DFT results

At the DFT (PBEsol) level, the (0001) surface of AuAg3 in P63/mmc (7.1 Å film) (remark: doubtful) shows a mean density of states in a window of roughly ±0.2 eV centred on EF of 0.512 states/eV per atom. At the DFT (PBEsol) level, the (110) surface of PtAgCuZn in Pmm2 (6.7 Å film) shows a mean density of states in a window of roughly ±0.2 eV centred on EF of 0.442 states/eV per atom. According to DFT-LDA, manganosite (manganese monoxide) (remark: not the ground state) has a mean density of states in a window of roughly ±0.2 eV centred on EF of 0.543 states/eV per atom, an average vF of 3.889 10⁵ m/s, a spin polarization near the Fermi level of 34.17 % and a max. atomic spin moment ms of 3.911 μ_B. As measured, MnO (Fm-3m) has an ordered moment of 4.7 μB (rock-salt, for Mn). At the DFT (PBEsol) level, a (110)-oriented CsCl-type BeCo surface (7.3 Å thick film) shows a mean density of states in a window of roughly ±0.2 eV centred on EF of 1.038 states/eV per atom, a spin polarization near the Fermi level of -59.52 % and a max. atomic spin moment ms of 1.041 μ_B. According to DFT (r2SCAN), the vanadium tantalum carbide VTaC2 in R-3m, No. 166 has a mean density of states in a window of roughly ±0.2 eV centred on EF of 0.389 states/eV per atom and an average vF of 5.091 10⁵ m/s. According to revPBE, a (010) film of TiSnO4 (about 10 Å thick ({110} on the underlying tetragonal axes), with Se for the outermost O) has a mean density of states in a window of roughly ±0.2 eV centred on EF of 0.181 states/eV per atom. According to DFT (r2SCAN), the (100) surface plane of ThNi intermetallic in Pnma, No. 62 (6.9 Å thick film) has a mean density of states in a window of roughly ±0.2 eV centred on EF of 0.901 states/eV per atom. At the DFT (PBE) level, NiTeSe in P3m1, No. 156 shows a mean density of states in a window of roughly ±0.2 eV centred on EF of 0.474 states/eV per atom and an average vF of 5.524 10⁵ m/s. At the DFT (PBEsol) level, the (100) surface plane of ruthenium silicide Ru2Si in Pnma, No. 62 (7.9 Å thick film) shows a mean density of states in a window of roughly ±0.2 eV centred on EF of 0.825 states/eV per atom. At the SCAN level, dihafnium silicide in I4/mcm, No. 140 shows a mean density of states in a window of roughly ±0.2 eV centred on EF of 0.377 states/eV per atom. At the DFT (PBEsol) level, C11b niobium disilicide shows a mean density of states in a window of roughly ±0.2 eV centred on EF of 0.315 states/eV per atom and an average vF of 6.680 10⁵ m/s. At the DFT (PBE) level, the (111) surface of L12 TaIr3 in Pm-3m (4.5 Å film) shows a mean density of states in a window of roughly ±0.2 eV centred on EF of 1.185 states/eV per atom.